SnCdNa2S4 (space group No. 5) by r2SCAN+D3 -> energy of formation -0.95 eV/atom
Ni3(BO3)2 (space group Pnnm) by HSEsol -> spin moment of Ni 1.71 μB